First-principles data

With HSE, we obtain for Sr3Te2Se (space group #164) a calculated energy band gap of 2.47 eV.

Calculations on Cu2SrBaSe2F2 (space group #99) with HSE yield a calculated energy band gap of 2.53 eV.

With HSE, we obtain for Pu3PbTl2O12 (space group #5) a calculated energy band gap of 2.48 eV.

Calculations on C12H23NO4 (space group Cc) with HSE yield a calculated energy band gap of 6.72 eV.

Calculations on CuScSnTeSe2 (space group Cmcm) with HSE yield a calculated energy band gap of 0.38 eV.

Calculations on anhydrous magnesium sulfate (space group #216) with HSE yield a calculated energy band gap of 7.06 eV.

Calculations on BaCoPuS3 (space group Cmcm) with HSE yield a calculated energy band gap of 0.49 eV.

With HSE, we obtain for ZnSbF7 (space group #74) a calculated energy band gap of 5.72 eV.

With HSE, we obtain for PuCeH2I4 (space group #187) a calculated energy band gap of 2.87 eV.

Calculations on NiMgBr4 (space group #166) with HSE yield a calculated energy band gap of 3.52 eV.

With HSE, we obtain for YBa2PoO6 (space group #148) a calculated energy band gap of 0.19 eV.

Calculations on VLiK2As2 (space group #72) with HSE yield a calculated energy band gap of 0.73 eV.

Calculations on SrPaS3 (space group Pnma) with HSE yield a calculated energy band gap of 1.75 eV.

With r²SCAN, we obtain for ScMgAg (space group P-62m) a calculated energy band gap of 0.00 eV.

Calculations on silver potassium carbonate (space group #73) with HSE yield a calculated energy band gap of 3.79 eV.

With HSE, we obtain for CoLa2O5 (space group #62) a calculated energy band gap of 0.13 eV.